We ran GGA-PBE on a neutral N-on-C antisite in Ti3HfCN3 (R3m) (32-atom cell, from the pure elements) and found that its formation energy is -1.59 eV.
When Na2LiSb (P63mc) is calculated with GGA-PBEsol, the bulk modulus is 20 GPa.
When a two-dimensional structure of ZrSnS4 (P2/m) (1 layer thick) is calculated with optB86b-vdW, the ionization energy is 6.65 eV.
When B6P5N (P31m) is calculated with r²SCAN, the electron effective mass is 0.33 electron masses.
We ran GGA-PBEsol on PbMg5Te2Se4 (Cm) and found that its formation energy is -0.91 eV per atom.
We ran r²SCAN on the (100) surface of BaAl4 (I4/mmm) (thickness t = 9.0 Å) and found that its work function is 3.46 eV.
We ran r2SCAN+D3(BJ) on a neutral vacancy on the sulfur sublattice (VS) in β-NaS (in the sodium-rich limit, using a cell of 32 atoms) (remark: doubtful: it includes the strain energy of another functional's geometry) and found that its formation energy is -1.08 eV.
We ran PET-OMAD-S (machine-learned potential) on BaSrGa3Al (P3m1) and found that its volume is 26.9 Å³ per atom.